| Formula | Symmetry | System | Method | Remark | E_surf [J/m²] | lab value |
|---|---|---|---|---|---|---|
| NbW2Mo8 | C2/m | (100) surface, 11.2 Å film | SevenNet-0 (machine-learned potential) | - | 3.74 | - |
| UMoC2 (001) | Pnma | 11.0 Å thick film | HSE06 | doubtful: it includes the strain energy of another functional's geometry | 3.27 | - |
| SrZn2 (10-11) | P6/mmm | 14.2 Å thick film | HSE06 | doubtful: it includes the strain energy of another functional's geometry | 0.57 | - |
| CaP4 (010) | P2_1/c | 12.9 Å thick film | r²SCAN | - | 0.82 | - |
| Ta2Ru3Al (101) | P4/mmm | 8.8 Å thick film | PBEsol | - | 3.21 | - |
| HfZrCN (11-20) | P3m1 | 6.4 Å thick film | AM05 | doubtful: it includes the strain energy of another functional's geometry | 3.08 | - |
| Mg4Co (001) | C2/c | 3.9 Å thick film | rMS-RPBEl | doubtful: it includes the strain energy of another functional's geometry | 0.88 | - |
| Hf2WGa2 (100) | P4/mbm | 3.4 Å thick film | LDA | doubtful: it includes the strain energy of another functional's geometry | 2.65 | - |
| Cu2InAlS2Se2 (100) | C2 | 11.0 Å thick film | PBEsol | - | 0.84 | - |
| Na2TlPS4 (100) | I-42m | 3.5 Å thick film | LDA | doubtful: it includes the strain energy of another functional's geometry | 0.42 | - |
| Ca2Mg3Au2Ga (010) | Cm | 10.9 Å thick film | SOGGA | doubtful: it includes the strain energy of another functional's geometry | 1.00 | - |
| Zr4N5 | I4/m | (100) surface, 10.8 Å film | r²SCAN | - | 1.46 | - |
| Co2Cu2Al (001) | I4/mmm | 14.2 Å thick film | BEEF-vdW | doubtful: it includes the strain energy of another functional's geometry | 1.46 | - |
| Y6Ga2Al (10-10) | P-62m | 6.7 Å thick film | PBEsol | - | 1.15 | - |
| Ru4AuAl5 (101) | P4/mmm | 8.9 Å thick film | r²SCAN | - | 2.50 | - |
| BaRh2Zn | R3m | (11-20) surface, 6.6 Å film | rev-vdW-DF2 | doubtful: it includes the strain energy of another functional's geometry | 1.31 | - |
| MgSc2Au4In | R-3m | (11-20) surface, 9.4 Å film | PET-OMAD-S (machine-learned potential) | - | 1.09 | - |
| SrMg2As2 (11-20) | P-3m1 | 13.2 Å thick film | LDA | doubtful: it includes the strain energy of another functional's geometry | 0.90 | - |
| CrPd8 | I4/mmm | (110) surface, 11.6 Å film | SOGGA | not the ground state; doubtful: it includes the strain energy of another functional's geometry | 1.95 | - |
| Ba3O (110) | Cmme | 12.0 Å thick film | HSE06 | doubtful: it includes the strain energy of another functional's geometry | 0.31 | - |
| CaLaCuTe3 (110) | P2_1/m | 7.7 Å thick film | r²SCAN | - | 0.45 | - |
| AgSn2As3 (010) | Cc | 19.2 Å thick film | PBEsol | - | 0.55 | - |
| Ir5Rh4 (100) | I4/mmm | 4.0 Å thick film | r2SCAN+SOC | doubtful: it includes the strain energy of another functional's geometry | 2.74 | - |
| Ti3Au5 (110) | P4/mmm | 9.6 Å thick film | PBEsol | - | 1.44 | - |
| magnesium oxide (MgO) | P6_3mc | (10-10) face, 11.3 Å thick film | rigid-ion Morse (force field) | - | 1.34 | MgO (Fm-3m): mean surface energy = 1.04 J/m² (total surface energy, extrapolated to 0 K, heat of solution) |
| LaNiSiN (100) | P4/nmm | 3.8 Å thick film | r2SCAN+rVV10 | - | 1.61 | - |
| CaCoNi2Ga4 | R-3m | (11-20) surface, 8.0 Å film | HSE06 | doubtful: it includes the strain energy of another functional's geometry | 1.24 | - |
| Ta2Mo2C3 (010) | C2/m | 4.6 Å thick film | PBEsol | - | 3.41 | - |
| Cs5CuBi2 (10-10) | R-3m | 9.3 Å thick film | optB88-vdW | doubtful: it includes the strain energy of another functional's geometry | 0.34 | - |
| CuIrS2 | R-3m | (11-20) surface, 10.7 Å film | r²SCAN | - | 1.06 | - |
| TlO4Br (001) | Pnma | 11.4 Å thick film | LDA | doubtful: it includes the strain energy of another functional's geometry | 0.17 | - |
| zircon-type ytterbium orthovanadate (110) | - | 9.9 Å thick film | MS-PBEl | doubtful: it includes the strain energy of another functional's geometry | 0.68 | - |